DFT results

Task: estimate the HISS result for intermetallic HfTiNbSn (space group P4mm) (under biaxial strain of +1.6% in the (001) plane, other dimensions fixed).
Answer: DOS within ~0.2 eV of EF 0.432 states/eV per atom, average Fermi velocity 5.310 10⁵ m/s, energy relative to the unstrained structure 9.614 meV/atom and mean in-plane normal stress in the tension-positive convention 4.708 GPa

Q: What does PBEsol+SOC give for HfNbAg (space group I4mm)?
A: The DOS within ~0.2 eV of EF is 0.699 states/eV per atom.

Q: What does r2SCAN+rVV10 give for intermetallic Ti2Ta2AgCu5 (space group P4mm)?
A: The DOS within ~0.2 eV of EF is 0.591 states/eV per atom, the spin polarization P close to the Fermi level is 5.44 % and the max. atomic spin moment ms is 0.350 Bohr magnetons.

Q: What does DFT-HSE06 give for the calcium zinc oxide Ca3ZnO (space group Pm-3m)?
A: The DOS within ~0.2 eV of EF is 0.440 states/eV per atom.

Task: estimate the DFT-r2SCAN result for Y3SiC (space group Pm-3m).
Answer: DOS within ~0.2 eV of EF 0.419 states/eV per atom

Task: estimate the DFT (LDA) result for intermetallic IrPtPd4Au2 (space group I4/mmm) (remark: doubtful: the average over energy may be far from the value at the Fermi level itself, and can even change the other way).
Answer: DOS within ~0.2 eV of EF 1.331 states/eV per atom

Task: estimate the vdW-DF-cx result for the iridium mercury silicide Ir4Hg3Si (space group I4/mmm).
Answer: DOS within ~0.2 eV of EF 0.649 states/eV per atom

Q: What does mBEEF give for Bi-IV?
A: The DOS within ~0.2 eV of EF is 0.525 states/eV per atom.

Q: What does DFT (LDA) give for η-AuSn4 (space group Ccce) (under +5.4% shear between [001] and [100])?
A: The DOS within ~0.2 eV of EF is 0.429 states/eV per atom, the energy relative to the unstrained structure is 9.368 meV/atom and the τ is 2.069 GPa.

Task: estimate the DFT-PBEsol result for intermetallic CoPt5Zn4 (space group P4/mmm) ((001)-plane biaxial strain: +0.5%).
Answer: DOS within ~0.2 eV of EF 0.446 states/eV per atom, spin polarization P close to the Fermi level -43.21 %, max. atomic spin moment ms 1.999 Bohr magnetons, energy relative to the unstrained structure 0.510 meV/atom and mean in-plane normal stress in the tension-positive convention 1.123 GPa

Task: estimate the DFT-r2SCAN result for B4N2PSb (space group Cm).
Answer: DOS within ~0.2 eV of EF 0.132 states/eV per atom

Task: estimate the BEEF-vdW result for UPt2Sn (space group P63/mmc) (+0.8% biaxial strain in the (0001) plane).
Answer: DOS within ~0.2 eV of EF 1.297 states/eV per atom, spin polarization P close to the Fermi level 42.33 % and max. atomic spin moment ms 2.157 Bohr magnetons

Q: What does DFT-r2SCAN give for SbB3N2P2 (space group P3m1)?
A: The DOS within ~0.2 eV of EF is 0.118 states/eV per atom.

Q: What does DFT-r2SCAN give for the magnesium aluminum nitride Mg2Al6N (space group Fm-3m)?
A: The DOS within ~0.2 eV of EF is 0.426 states/eV per atom.

Task: estimate the DFT-HSE06 result for intermetallic Co4Sn (space group R-3m).
Answer: DOS within ~0.2 eV of EF 0.379 states/eV per atom, spin polarization P close to the Fermi level -38.11 % and max. atomic spin moment ms 2.364 Bohr magnetons

Task: estimate the TM result for intermetallic Ta4VMo (space group Amm2).
Answer: DOS within ~0.2 eV of EF 1.239 states/eV per atom

Task: estimate the DFT-HSE06 result for Ti3Co2Cu (space group P4/mmm).
Answer: DOS within ~0.2 eV of EF 0.847 states/eV per atom

Q: What does optPBE-vdW give for intermetallic CaCoIn2 (space group Cmcm)?
A: The DOS within ~0.2 eV of EF is 0.824 states/eV per atom.

Task: estimate the DFT-PBEsol result for tetragonal CsO2 (remark: doubtful: the average over energy may be far from the value at the Fermi level itself, and can even change the other way).
Answer: DOS within ~0.2 eV of EF 2.188 states/eV per atom

Task: estimate the DFT-HSE06 result for NbGeO4 (space group I-4) (with the lattice vectors of VGeO4).
Answer: DOS within ~0.2 eV of EF 0.397 states/eV per atom

Task: estimate the DFT-PBEsol result for intermetallic TiMn2Fe5 (space group I4/mmm) (remark: doubtful: it relaxed to a cell whose proportions differ from the given one's by over 8%).
Answer: DOS within ~0.2 eV of EF 1.060 states/eV per atom, spin polarization P close to the Fermi level -11.15 %, modulus of rigidity (Hill average) 87.77 GPa, E_Hill 227.6 GPa, stiffness matrix element C11 278.7 GPa and stiffness matrix element C12 225.0 GPa

Task: estimate the DFT-r2SCAN result for Y2WMoSi2C (space group Cm) (+1% uniaxial strain along [001]).
Answer: DOS within ~0.2 eV of EF 0.240 states/eV per atom, energy relative to the unstrained structure 0.897 meV/atom and applied uniaxial stress (σ > 0 for tension) 1.665 GPa

Task: estimate the vdW-DF2 result for the plutonium platinum silicide PuPt2Si2 (space group P4/nmm) ((001)-plane biaxial strain: +1.5%) (remark: not the ground state).
Answer: DOS within ~0.2 eV of EF 1.532 states/eV per atom, spin polarization P close to the Fermi level 70.44 % and max. atomic spin moment ms 5.086 Bohr magnetons

Task: estimate the DFT (LDA) result for intermetallic CsNa2Bi (space group R3m).
Answer: DOS within ~0.2 eV of EF 0.222 states/eV per atom and average Fermi velocity 1.570 10⁵ m/s

Task: estimate the DFT-PBEsol result for intermetallic CaCu2Sn2 (space group I4/mmm).
Answer: DOS within ~0.2 eV of EF 0.332 states/eV per atom and E − E(C2/m) 53.11 meV/atom

Task: estimate the PBEsol+SOC result for intermetallic VRh (space group P4/mmm).
Answer: DOS within ~0.2 eV of EF 1.080 states/eV per atom

Task: estimate the DFT-r2SCAN result for ordered InAs0.4Sb0.6 (space group Immm) (with the lattice vectors of In5P2Sb3).
Answer: DOS within ~0.2 eV of EF 0.540 states/eV per atom

Task: estimate the LDA (VWN) result for intermetallic V3Ag (space group Pm-3m).
Answer: DOS within ~0.2 eV of EF 1.690 states/eV per atom and average Fermi velocity 2.379 10⁵ m/s

Task: estimate the DFT-r2SCAN result for the lutetium bismuth oxide Lu6Bi2O (space group Fm-3m).
Answer: DOS within ~0.2 eV of EF 1.094 states/eV per atom

Q: What does DFT (LDA) give for the rhenium cobalt germanide ReCo2Ge (space group Fm-3m)?
A: The DOS within ~0.2 eV of EF is 1.973 states/eV per atom, the average Fermi velocity is 1.627 10⁵ m/s, the spin polarization P close to the Fermi level is -33.76 % and the max. atomic spin moment ms is 0.644 Bohr magnetons.

Q: What does DFT-r2SCAN give for FePt2Ga (space group P4/mmm)?
A: The DOS within ~0.2 eV of EF is 0.455 states/eV per atom, the average Fermi velocity is 3.422 10⁵ m/s, the spin polarization P close to the Fermi level is -55.42 %, the max. atomic spin moment ms is 3.172 Bohr magnetons and the orbital magnetic moment μL of the most magnetic species is 0.068 Bohr magnetons.

Q: What does DFT (LDA) give for the hafnium selenide HfSe3 (space group P21/m) (under biaxial strain of -3% in the (001) plane, other dimensions fixed)?
A: The DOS within ~0.2 eV of EF is 0.153 states/eV per atom.